Calculations on Sn4PtS8Se2 [Cm] with PET-MAD-S 1.6+D3(BJ) (machine-learned potential) yield an enthalpy of formation of -0.55 eV atom⁻¹.

With PET-OMat-S (machine-learned potential), we obtain for AgTeSe4 [P2/c] an enthalpy of formation of 0.05 eV atom⁻¹.

With DFT-LDA, we obtain for In2SiO5 [P-1] (remark: doubtful: it includes the strain energy of another functional's geometry) an enthalpy of formation of -2.31 eV atom⁻¹.

With GGA-PBEsol, we obtain for Li2SrPH [Cmcm] an enthalpy of formation of -0.78 eV atom⁻¹.